DFT results

Formula & Case & Method & Kinetic energy of C along the surface normal at t = 3.43 fs [eV] & Kinetic energy of C along the surface normal at t = 6.77 fs [eV] & Kinetic energy of C along the surface normal at t = 10.79 fs [eV] & Kinetic energy of C along the surface normal at t = 14.86 fs [eV] & Kinetic energy of C along the surface normal at t = 20.75 fs [eV] & Kinetic energy of C along the surface normal at t = 27.84 fs [eV] \\
\hline
free sheet of graphene & recoil ejection of C from the surface, kick 25° from the outward normal at a random open azimuth to the C atom, which has 3 C-C bonds to the surface and is outermost, 3.91 nm² cell at 0 K, one trajectory after a recoil of 22.07 eV & r2SCAN molecular dynamics & 16.02 & 12.09 & 8.14 & 5.72 & 3.78 & 2.68 \\